At the r2SCAN molecular dynamics level, a recoiling Ga atom in GaSb [F-43m] (bonded to 4 Sb, 144-atom cell at 0 K, kicked along [0.27 -0.77 1], 48° from pointing at a bonded neighbour, on a line that passes 1.1 Å from the Ga atom 4.2 Å ahead, one trajectory after a recoil of 7.57 eV) shows a potential energy increase ΔU with respect to the ideal lattice after 652.94 fs of 5.43 eV. At the r2SCAN molecular dynamics level, the O PKA in Si2N2O (Si2N2O-type structure (a > b > c), 2 Si neighbours, 200 atoms, 0 K, knock-on launched ≈3° from one of its bond directions, towards that neighbour, 3° off the nearest bonded-neighbour direction, 84° to the c axis, 0.1 Å impact parameter with the Si atom 1.6 Å ahead, single 51.4 eV recoil) (remark: the pseudopotentials are a few % off in the closest collision) shows a potential energy increase ΔU with respect to the ideal lattice after 312.28 fs of 29.08 eV. At the RPBE on r2SCAN geometries level, the N PKA in BN (hexagonal BN structure, bonded to 3 B, 192-atom cell at 0 K, at r2SCAN+rVV10's lattice, kicked about 3° off [11-20], 33° from pointing at a bonded neighbour, on a line that passes 0.1 Å from the N atom 2.5 Å ahead, one trajectory after a recoil of 32.6 eV) (remark: not checked against measurements) shows an excess potential energy ΔE_pot over the pristine lattice at the trajectory's highest-energy snapshot of 24.04 eV.